| Crystal | Space group | Case | Functional | Remark | Result |
|---|---|---|---|---|---|
| cod adsorbed on Cu(111) | - | cod: 1,5-cyclooctadiene | r2SCAN+rVV10//rev-vdW-DF2 | the same calculation in rev-vdW-DF2 missed its lab check on binding energies | harmonic-oscillator adsorption free energy at 10 Pa, 200 °C 0.27 eV; harmonic-oscillator adsorption free energy at 10 Pa, 300 °C 0.52 eV; harmonic-oscillator adsorption free energy at 10 Pa, 400 °C 0.76 eV |
| As_2O≡Ga• centre near the interface of Al2O3 on cation-terminated In0.5Ga0.5As(001) | - | 0.5 Å into the In0.5Ga0.5As from interface 2, the lower cation-terminated (001) face of In0.5Ga0.5As against Al2O3, total charge 0, reaction: Ga-H + H′2 → Ga-H′ + HH′ | HISS | one path at one site in one model; not checked against measurements | energy of the transition state with respect to a lone neutral passivated site and a free H2 molecule 1.09 eV; energy of the final configuration relative to an isolated uncharged passivated centre and one H2 molecule in vacuum 0.21 eV |
| the reaction SiH3SiHSiH3* → SiH3SiH* + SiH3* on Si-terminated C49-TiSi2(021) (axes a < c < b) | - | - | rev-vdW-DF2 | not checked against measurements | energy change of the surface reaction, each species adsorbed on its own -0.70 eV |
| HfZrO4 | Pc | vacancy of Hf, polar orthorhombic phase, Hf and Zr in alternate (001) planes, charge -1, spin 1/2, about C1 symmetry, nucleus: Hf with 7 O at 2.08 to 2.29 Å, 2.98 Å from the atom with the most spin | r2SCAN on HSE06 geometries | the state is in doubt | ∫(ρ↑ − ρ↓) dV over the atom's Voronoi cell 0.008 electrons |
| C on O's site in a stack of amorphous HfO2 and amorphous SiO2 between TiN(001) electrodes with 1.7 more O per nm² | - | 2.1 Å from the electrode's outer plane at interface 1 (with the amorphous HfO2), at a site bonded to 2 Hf + 1 Ti, 8.6×10¹³ per cm² | HSE06 | one site in one model | Bader electrons gained by the electrode from the defect -0.62; Bader partial charge of C -1.68 e |
| Si(001)-2x1:H | - | reaction Si3H8(g) + H* → SiH3* + Si2H6(g) (exchange with a surface group; the molecule's Si atom gives one of its own H atoms to the leaving group, and takes the surface's) at a surface Ge atom next to Ge, in-plane supercell area 2.36 nm² | ωB97M-V//r2SCAN+rVV10 | not checked against measurements | surface reaction barrier from the adsorbed reactant, E_act 2.04 eV; transition state energy with respect to the isolated reactants 1.43 eV; reverse barrier from the adsorbed products 2.18 eV; overall kinetic barrier for reaction and desorption (largest cumulative climb between any state and a later one) 2.04 eV |
| H-terminated Si(110) (one H per surface Si atom) | - | recoil ejection of H from the surface, momentum imparted along the outward normal to the topmost atom, H, held to the surface by 1 H-Si bond, 1.25 nm² surface cell at 0 K | r2SCAN+rVV10 on r2SCAN geometries | the same calculation in r2SCAN missed its lab check on differences between elements' cohesive energies | unrelaxed removal energy of neutral H (all atoms fixed) 3.50 eV |
| gas-phase reaction cyclo[CH(CH3)CH2CH2CH2CH2CH2] → cyclo[C(CH3)CH2CH2CH2CH2CH2] + H | - | - | r2SCAN+rVV10//PBE0-D3(BJ) | not checked against measurements | ΔrH(298 K) 378.3 kJ mol⁻¹ |
| gas-phase reaction Si(CH3)3(N(CH3)2) + Si(OH)(CH3)(OSiH3)2 → Si(CH3)(OSiH3)2(OSi(CH3)3) + HN(CH3)2 | - | second reactant: a molecular model of a silanol beside a methyl; surface modeled: a low-k organosilicate | PW6B95-D3(BJ)//ωB97X-D3(BJ) | not checked against measurements | ΔrH(298 K) -82.1 kJ mol⁻¹ |
| aminated monoclinic HfO2(001), with 3.8 bridging NH2 and 3.8 bridging OH per nm² | - | etch step *Hf + *NH2 + HF(g) + H2O(g) → *Hf-F + H2O(g) + NH3(g) (HF turning NH2 into NH3, with H2O as the proton's relay), 1.06 nm² slab cell | r2SCAN+rVV10 | not checked against measurements; a better way to the gas may need less; the surface is metastable, as it has a lower form | overall barrier height with desorption, max(Ej − Ei) for state j after state i 1.87 eV |
| aqueous cleavage of the Si-O bond of Si(OH)2-O in the ring Si(OH)2O(SiH2O)4 (a cluster model of SiO2) by HF2⁻ | - | 1 M etchant, 3 more waters treated explicitly, associative channel | PBE0-D3(BJ)/SMD//B3LYP-D4 | this method missed its lab check | largest free energy barrier at 25 °C measured from the reactants or any preceding minimum 52.3 kJ mol⁻¹; decadic logarithm of the Eyring–Polanyi rate per bond in s⁻¹ at 25 °C with etchant at 1 mol dm⁻³ 3.6 |
| zinc-blende BP | F-43m | As on P's site, neutral, 1e20 defects/cm³ | PBEsol (partly with r2SCAN force constants) + T-matrix and Boltzmann transport | the same calculation in r2SCAN missed its lab check | reduction in lattice thermal conductivity at 300 K 59 %; thermal resistivity increment ΔW (300 K) 2.9 m K/kW |
| a-SiO2 with an OH site density of 4.1 sites/nm² | - | reaction [C2H2N3]* + Mo(CO)6 → [C2H2N3]Mo(CO)5* + CO at a full inhibitor layer of 1,2,4-triazole (bound by triazole + OH* → C2H2N3* + H2O; 3.4 per nm²), less one molecule per cell,, at a gas pressure of 10 Pa, in a 1.45 nm² simulation cell | transition-state theory on HSE06-D3(BJ)//r2SCAN+rVV10 | not checked against measurements; from a constrained structure, not a true saddle; one patch of a glass that a learned potential made; the slab has a lower form; with estimated vibrations | Arrhenius activation energy at 250 °C, relative to the adsorbed state 1.45 eV; log10 of the rate constant from the adsorbed state in s⁻¹ at 250 °C -1.9; log10(k_−1/s⁻¹) for the reverse step at 250 °C 3.2; log10 of the reactive sticking probability at 250 °C -12.4 |
| Mo | Im-3m, #229 | one nitrogen atom captured by a single vacancy, N coordinated by 5 Mo | r²SCAN | - | N LVM energy (lowest of 3 modes, fixed host) 62 meV; second-lowest of the three local vibrational mode energies of N (host atoms fixed) 62 meV; highest of the three localised-mode energies of nitrogen (frozen host) 68 meV |
| free pair of neutral cobalt and lutetium atoms | - | collision: head-on, energy: CM frame, electronic state: lowest found | scalar-relativistic r2SCAN | not checked against measurements | minimum interatomic separation R_min in a collision at 300 eV 0.834 Å; minimum interatomic separation R_min in a collision at 1000 eV 0.633 Å; minimum interatomic separation R_min in a collision at 3000 eV 0.4605 Å |
| GaF3 + BCl3 → GaClF2 + BCl2F (gas-phase ligand exchange) | - | - | PW6B95-D3(BJ)//ωB97X-D3(BJ) | not checked against measurements | ΔrH(298 K) -96.0 kJ mol⁻¹ |
| SiC | P63mc | 4H polytype, in tension along [2-1-10], other stresses relaxed | r²SCAN | - | σ_true at 15% tensile strain 49.3 GPa; σ_true at 17.5% tensile strain 53.3 GPa; σ_true at 20% tensile strain 56.2 GPa; σ_true at 22.5% tensile strain 58.3 GPa; σ_true at 25% tensile strain 59.5 GPa; σ_true at 27.5% tensile strain 60.0 GPa |
| beta-Si3N4 | - | tantalum on the silicon site, direction-averaged, q = +1, n_def = 1e20 cm⁻³, carrier-phonon scattering not included | r2SCAN + T-matrix and Boltzmann transport | this method missed its lab check on dopants that give free carriers; the defect's scattering is probably a little low; this method makes the pure crystal's conductivity far too high | lattice thermal conductivity κL at 300 K including only the force-constant perturbation of the defect 117 W/m-K |
| non-crystalline In–Ga–Zn oxide with [In]:[Ga]:[Zn] = 10:1:1 | - | O atom (bonded to 3 In; 3.62 Å from the defect) at interstitial H (charge +1; as a hydroxyl; nearest metals In at 2.5 Å, In at 2.7 Å, Ga at 2.7 Å, In at 2.8 Å and In at 2.9 Å) | HSE06 on r2SCAN geometries | such values missed their lab check; a learned potential made the glass; includes a lasting rearrangement of the glass | ¹⁷O quadrupole coupling constant (C_Q) 3.86 MHz |
| a-InGaZnO4 (cooling rate 3 K/ps) | - | O atom (bonded to 1 Ga and 2 Zn at 1.79 to 1.95 Å), defect-free quenched configuration #5 | r2SCAN with semicore states | such values missed their lab check; a learned potential made the glass | ¹⁷O quadrupole coupling constant (C_Q) 4.78 MHz |
| N vacancy near the interface of pseudomorphic Al0.25Ga0.75N on GaN(0001) | - | 1.0 Å into the Al0.25Ga0.75N from interface 1, the Ga face, (0001), of GaN against Al0.25Ga0.75N, at a site bonded to 4 Ga, Fermi level at the VBM of GaN, against N2 molecules | HISS | one site in one model; not checked against measurements | E_f (q = +3) -0.78 eV; E_f (q = +2) 0.16 eV; E_f (q = +1) 1.04 eV; E_f (q = 0) 4.69 eV; E_f (q = -1) 8.39 eV |
| CHOH(ads) → CH(ads) + OH(ads) on Rh(211) | - | - | RPBE//rev-vdW-DF2 | - | Ea from the adsorbed reactant 1.27 eV |
| the gas-phase insertion Ti(CH3)Cl3 + SiH2 → Ti(SiH2CH3)Cl3 | - | - | transition-state theory with Eckart tunneling on ωB97M-V//ωB97X-D3(BJ) | this method missed its lab check on rates; overstated, as the saddle lies below the reactants; may be far slower at low pressure | log10 of the ratio of reaction rate to collision rate at 100 °C in the high-pressure limit -3.7; log10 of the ratio of reaction rate to collision rate at 200 °C in the high-pressure limit -3.8; log10 of the ratio of reaction rate to collision rate at 300 °C in the high-pressure limit -3.8; log10 of the ratio of reaction rate to collision rate at 400 °C in the high-pressure limit -3.8 |
| reaction SiO(OH)2(g) + e⁻ → SiO(OH)⁺(g) + OH(g) + 2e⁻ | - | - | CCSD(T)//ωB97X-D3(BJ) | not checked against measurements | thermochemical onset at 0 K 14.52 eV |
| gas-phase dissociation InMe(AsH3)⁺ → In(AsH3)⁺ + CH3 | - | - | ωB97M-V//ωB97X-D3(BJ) | not checked against measurements | dissociation energy at 0 K 0.63 eV |
| polycrystalline bcc W interconnect line with a 0.5 nm nonconducting liner | - | trench depth = 2 × width, 295 K, diffuse wall scattering, grains as long as the line is wide | r2SCAN + a Boltzmann-Landauer line model | not checked against measurements; some of the line model's inputs missed their lab checks; the comparison may favor copper | resistance ratio to a Cu line with a 2 nm liner in a 10 nm wide trench 1.52; resistance ratio to a Cu line with a 2 nm liner in a 20 nm wide trench 2.34; resistance ratio to a Cu line with a 2 nm liner in a 50 nm wide trench 2.81 |
| hydroxylated monoclinic ZrO2(-111) with 4.5 bridging OH nm⁻² | - | reaction O-H* + Hf(NMe2)4 → O-Hf(NMe2)3* + HNMe2 (Hf(NMe2)4 = tetrakis(dimethylamido)hafnium) at a full inhibitor layer of ethanol (bound by EtOH + OH* → C2H5O* + H2O; 4.5 per nm²), less one molecule per cell,, in-plane cell area 1.33 nm² | r2SCAN+rVV10 | - | Bader charge of the reacting O atom at the transition state -1.31 e; Bader charge of the reacting H atom at the transition state 0.58 e; Bader charge of the reacting Hf atom at the transition state 2.50 e; Bader charge of the reacting N atom at the transition state -1.24 e |
| Ti5Si3 | P63/mcm, #193 | vacant silicon site | r2SCAN + transition-state theory with r2SCAN vibrations | this method missed its lab check on diffusion in compounds; uses lower magnetic states in which it wasn't relaxed | lg D of the migrating defect in the [001] direction (c axis), D in cm² s⁻¹, 300 °C -21.6 |
| Gd,Ce-codoped polar orthorhombic (Pca2_1) ZrO2 with Gd on 6.25% and Ce on 3.12% of the cation sites and compensating vacancies on 1.56% of the O sites | - | zero stress, one Zr29Gd2CeO63 SQS supercell, coherent switching, oxygen moving across the cation planes, Pbcm pathway | PBEsol | the same calculation in r2SCAN+rVV10 missed its lab check; real films switch at far lower fields | Ec,int from the path's maximum slope, forward direction 13.8 MV/cm; intrinsic coercive field for backward switching, from the steepest slope of the energy path 16.9 MV/cm |
| zincblende AlSb | - | beryllium on the aluminum site, charge state -1 | PBEsol | - | direction-independent on-site spring constant k of beryllium 6.1 eV/Å² |
| wurtzite Al0.67Sc0.33N alloyed with Ga at 33.3% of the cation sites | - | zero stress, one Sc16Al16Ga16N48 SQS supercell, best unconstrained minimum-energy path found for switching 48 f.u. | HSE06 on r2SCAN+rVV10 geometries | - | calculated electronic band gap (at the transition state) 3.83 eV |
| GaCl2(OH2)⁺ formation from gas-phase GaCl3(OH2) (e⁻ + GaCl3(OH2) → GaCl2(OH2)⁺ + Cl + 2e⁻) | - | - | r2SCAN-D4//ωB97X-D3(BJ) | not checked against measurements | thermochemical onset at 0 K 11.36 eV |